DFT results

HSE06 with spin–orbit coupling run on ZnWO4 (P2_1/c), holes finished: Seebeck coefficient at 300 K (doping 1e+18 per cm³) = 465 μV/K, Seebeck coefficient at 300 K (doping 1e+19 per cm³) = 271 μV/K, Seebeck coefficient at 300 K (doping 1e+20 per cm³) = 109 μV/K, Seebeck coefficient at 300 K (doping 1e+21 per cm³) = 51 μV/K